DFT results

Ni5Ir4Si4 (space group I4/m) by DFT (r2SCAN) -> plasma frequency 3.74 eV, rms Fermi velocity 3.29 ×10⁵ m/s, resistivity times mean free path 12.9 ×10⁻¹⁶ Ω m², lowest plasma frequency 3.66 eV, highest plasma frequency 3.77 eV, resistivity times mean free path along best axis 11.5 ×10⁻¹⁶ Ω m²
HoMn6Ge6 (space group P6/mmm) by DFT (r2SCAN) -> plasma frequency 2.05 eV, rms Fermi velocity 3.22 ×10⁵ m/s, resistivity times mean free path 39.2 ×10⁻¹⁶ Ω m², lowest plasma frequency 1.25 eV, highest plasma frequency 2.35 eV, resistivity times mean free path along best axis 30.4 ×10⁻¹⁶ Ω m²
YbCu3Fe4O12 (space group Im-3) by r2SCAN+U -> plasma frequency 0.30 eV, rms Fermi velocity 0.52 ×10⁵ m/s, resistivity times mean free path 343 ×10⁻¹⁶ Ω m², spin polarisation of current -30 %
ScCu4Zn2Al (space group R-3m) by DFT (r2SCAN) -> plasma frequency 5.77 eV, rms Fermi velocity 6.87 ×10⁵ m/s, resistivity times mean free path 10.7 ×10⁻¹⁶ Ω m², lowest plasma frequency 5.66 eV, highest plasma frequency 5.83 eV, resistivity times mean free path along best axis 10.4 ×10⁻¹⁶ Ω m²
Ca2Au3Ga2 (space group Cmcm) by DFT (r2SCAN) -> plasma frequency 3.88 eV, rms Fermi velocity 5.87 ×10⁵ m/s, resistivity times mean free path 21.4 ×10⁻¹⁶ Ω m², lowest plasma frequency 3.43 eV, highest plasma frequency 4.42 eV, resistivity times mean free path along best axis 16.8 ×10⁻¹⁶ Ω m²
LiPd2AgH2 (space group Cmmm) by DFT (r2SCAN) -> plasma frequency 5.77 eV, rms Fermi velocity 9.73 ×10⁵ m/s, resistivity times mean free path 14.8 ×10⁻¹⁶ Ω m², lowest plasma frequency 5.26 eV, highest plasma frequency 6.18 eV, resistivity times mean free path along best axis 13.0 ×10⁻¹⁶ Ω m²
Hf10NiSnSb4 (space group I422) by DFT (r2SCAN) -> plasma frequency 2.20 eV, rms Fermi velocity 2.43 ×10⁵ m/s, resistivity times mean free path 27.9 ×10⁻¹⁶ Ω m², lowest plasma frequency 1.70 eV, highest plasma frequency 2.96 eV, resistivity times mean free path along best axis 17.5 ×10⁻¹⁶ Ω m²
CsHgTe2 (space group Cccm) by r2SCAN+rVV10 -> plasma frequency 1.97 eV, rms Fermi velocity 4.67 ×10⁵ m/s, resistivity times mean free path 60.8 ×10⁻¹⁶ Ω m², lowest plasma frequency 1.31 eV, highest plasma frequency 2.55 eV, resistivity times mean free path along best axis 40.7 ×10⁻¹⁶ Ω m²
Cd3In (space group Pm-3m) by DFT (r2SCAN) -> plasma frequency 9.47 eV, rms Fermi velocity 15.5 ×10⁵ m/s, resistivity times mean free path 8.67 ×10⁻¹⁶ Ω m²
skutterudite LaRu4As12 by DFT (r2SCAN) -> plasma frequency 1.67 eV, rms Fermi velocity 1.99 ×10⁵ m/s, resistivity times mean free path 40.2 ×10⁻¹⁶ Ω m²
CuIr2Te4 (space group Fd-3m) by DFT (r2SCAN) -> plasma frequency 2.27 eV, rms Fermi velocity 2.77 ×10⁵ m/s, resistivity times mean free path 28.5 ×10⁻¹⁶ Ω m²
ScGa4 (space group Imma) by DFT (r2SCAN) -> plasma frequency 4.63 eV, rms Fermi velocity 7.07 ×10⁵ m/s, resistivity times mean free path 17.3 ×10⁻¹⁶ Ω m², lowest plasma frequency 4.09 eV, highest plasma frequency 5.45 eV, resistivity times mean free path along best axis 13.0 ×10⁻¹⁶ Ω m²
Y2Pd6As3 (space group P-62m) by DFT (r2SCAN) -> plasma frequency 2.92 eV, rms Fermi velocity 3.91 ×10⁵ m/s, resistivity times mean free path 24.0 ×10⁻¹⁶ Ω m², lowest plasma frequency 2.74 eV, highest plasma frequency 3.24 eV, resistivity times mean free path along best axis 18.8 ×10⁻¹⁶ Ω m²
Sr2AuGa (space group P21/m) by DFT (r2SCAN) -> plasma frequency 2.84 eV, rms Fermi velocity 3.93 ×10⁵ m/s, resistivity times mean free path 27.7 ×10⁻¹⁶ Ω m², lowest plasma frequency 1.50 eV, highest plasma frequency 4.38 eV, resistivity times mean free path along best axis 12.9 ×10⁻¹⁶ Ω m²
ScPd4Sn (space group C2/m) by DFT (r2SCAN) -> plasma frequency 4.11 eV, rms Fermi velocity 4.72 ×10⁵ m/s, resistivity times mean free path 15.0 ×10⁻¹⁶ Ω m², lowest plasma frequency 3.75 eV, highest plasma frequency 4.53 eV, resistivity times mean free path along best axis 12.5 ×10⁻¹⁶ Ω m²
SrPtGeSi (space group Cmcm) by DFT (r2SCAN) -> plasma frequency 4.69 eV, rms Fermi velocity 6.73 ×10⁵ m/s, resistivity times mean free path 15.9 ×10⁻¹⁶ Ω m², lowest plasma frequency 2.80 eV, highest plasma frequency 5.88 eV, resistivity times mean free path along best axis 10.1 ×10⁻¹⁶ Ω m²
YSc2ZrN4 (space group R3m) by DFT (r2SCAN) -> plasma frequency 4.23 eV, rms Fermi velocity 7.45 ×10⁵ m/s, resistivity times mean free path 20.8 ×10⁻¹⁶ Ω m², lowest plasma frequency 2.94 eV, highest plasma frequency 4.75 eV, resistivity times mean free path along best axis 16.8 ×10⁻¹⁶ Ω m²
ScCuZn11 (space group C2/m) by DFT (r2SCAN) -> plasma frequency 5.54 eV, rms Fermi velocity 8.45 ×10⁵ m/s, resistivity times mean free path 14.2 ×10⁻¹⁶ Ω m², lowest plasma frequency 4.95 eV, highest plasma frequency 6.46 eV, resistivity times mean free path along best axis 11.0 ×10⁻¹⁶ Ω m²
ScMn3Si2 (space group P6/mmm) by DFT (r2SCAN) -> plasma frequency 2.65 eV, rms Fermi velocity 3.03 ×10⁵ m/s, resistivity times mean free path 22.6 ×10⁻¹⁶ Ω m², lowest plasma frequency 1.60 eV, highest plasma frequency 3.99 eV, resistivity times mean free path along best axis 10.4 ×10⁻¹⁶ Ω m²
LaRhPdSbAs (space group P4/nmm) by DFT (r2SCAN) -> plasma frequency 4.29 eV, rms Fermi velocity 6.14 ×10⁵ m/s, resistivity times mean free path 17.1 ×10⁻¹⁶ Ω m², lowest plasma frequency 3.68 eV, highest plasma frequency 4.56 eV, resistivity times mean free path along best axis 15.2 ×10⁻¹⁶ Ω m²
Pd6GaSb2 (space group P-62m) by DFT (r2SCAN) -> plasma frequency 3.76 eV, rms Fermi velocity 7.38 ×10⁵ m/s, resistivity times mean free path 27.0 ×10⁻¹⁶ Ω m², lowest plasma frequency 3.75 eV, highest plasma frequency 3.78 eV, resistivity times mean free path along best axis 25.9 ×10⁻¹⁶ Ω m²
CaLaGa3 (space group Cmcm) by DFT (r2SCAN) -> plasma frequency 2.92 eV, rms Fermi velocity 3.88 ×10⁵ m/s, resistivity times mean free path 24.5 ×10⁻¹⁶ Ω m², lowest plasma frequency 1.44 eV, highest plasma frequency 3.50 eV, resistivity times mean free path along best axis 17.6 ×10⁻¹⁶ Ω m²
La3Pd4Cu4 (space group Immm) by DFT (r2SCAN) -> plasma frequency 3.22 eV, rms Fermi velocity 4.32 ×10⁵ m/s, resistivity times mean free path 22.6 ×10⁻¹⁶ Ω m², lowest plasma frequency 2.56 eV, highest plasma frequency 3.66 eV, resistivity times mean free path along best axis 17.8 ×10⁻¹⁶ Ω m²
Y2RhIr3 (space group R-3m) by DFT (r2SCAN) -> plasma frequency 2.71 eV, rms Fermi velocity 3.15 ×10⁵ m/s, resistivity times mean free path 23.2 ×10⁻¹⁶ Ω m², lowest plasma frequency 2.69 eV, highest plasma frequency 2.72 eV, resistivity times mean free path along best axis 22.9 ×10⁻¹⁶ Ω m²
Sc4GeAsS2 (space group P2/m) by DFT (r2SCAN) -> plasma frequency 3.90 eV, rms Fermi velocity 6.87 ×10⁵ m/s, resistivity times mean free path 22.3 ×10⁻¹⁶ Ω m², lowest plasma frequency 3.88 eV, highest plasma frequency 3.93 eV, resistivity times mean free path along best axis 21.9 ×10⁻¹⁶ Ω m²
Sr3Pd4Zn2 (space group C2/m) by DFT (r2SCAN) -> plasma frequency 4.21 eV, rms Fermi velocity 6.01 ×10⁵ m/s, resistivity times mean free path 17.9 ×10⁻¹⁶ Ω m², lowest plasma frequency 3.35 eV, highest plasma frequency 5.07 eV, resistivity times mean free path along best axis 13.7 ×10⁻¹⁶ Ω m²
TiPdZn6 (space group P4/mmm) by DFT (r2SCAN) -> plasma frequency 4.80 eV, rms Fermi velocity 6.60 ×10⁵ m/s, resistivity times mean free path 14.6 ×10⁻¹⁶ Ω m², lowest plasma frequency 3.24 eV, highest plasma frequency 5.42 eV, resistivity times mean free path along best axis 11.7 ×10⁻¹⁶ Ω m²
LaZn2Sb2 (space group P-3m1) by r2SCAN+rVV10 -> plasma frequency 3.79 eV, rms Fermi velocity 6.60 ×10⁵ m/s, resistivity times mean free path 23.6 ×10⁻¹⁶ Ω m², lowest plasma frequency 1.28 eV, highest plasma frequency 4.55 eV, resistivity times mean free path along best axis 16.6 ×10⁻¹⁶ Ω m²
ErNi2Al3 (space group P6/mmm) by DFT (r2SCAN) -> plasma frequency 4.07 eV, rms Fermi velocity 5.22 ×10⁵ m/s, resistivity times mean free path 17.3 ×10⁻¹⁶ Ω m², lowest plasma frequency 3.64 eV, highest plasma frequency 4.83 eV, resistivity times mean free path along best axis 13.8 ×10⁻¹⁶ Ω m²
Sr2LaYSe4 (space group P2/m) by r2SCAN+rVV10 -> plasma frequency 3.81 eV, rms Fermi velocity 6.14 ×10⁵ m/s, resistivity times mean free path 21.9 ×10⁻¹⁶ Ω m², lowest plasma frequency 3.31 eV, highest plasma frequency 4.15 eV, resistivity times mean free path along best axis 19.1 ×10⁻¹⁶ Ω m²
AgGa4Al5 (space group C2/m) by DFT (r2SCAN) -> plasma frequency 9.01 eV, rms Fermi velocity 12.5 ×10⁵ m/s, resistivity times mean free path 8.06 ×10⁻¹⁶ Ω m², lowest plasma frequency 7.83 eV, highest plasma frequency 9.57 eV, resistivity times mean free path along best axis 7.22 ×10⁻¹⁶ Ω m²
Sc2IrGe (space group P21/m) by DFT (r2SCAN) -> plasma frequency 3.69 eV, rms Fermi velocity 4.37 ×10⁵ m/s, resistivity times mean free path 18.0 ×10⁻¹⁶ Ω m², lowest plasma frequency 1.86 eV, highest plasma frequency 5.70 eV, resistivity times mean free path along best axis 8.34 ×10⁻¹⁶ Ω m²